Simulation summary

Crystal; System; Theory; Remark; on-site IFC along the stiffest principal axis (rest of the lattice fixed) [eV/Å²]; on-site IFC (intermediate axis, other atoms fixed) [eV/Å²]; on-site force constant along the softest direction (all other atoms fixed) [eV/Å²]
4H-SiC; interstitial silicon, 4H polytype, charge -2, C1 symmetry, atom: the defect's Si, with 2 C and 4 Si as neighbours; DFT-r2SCAN; further local modes may be missing; 40.1; 27.3; 13.3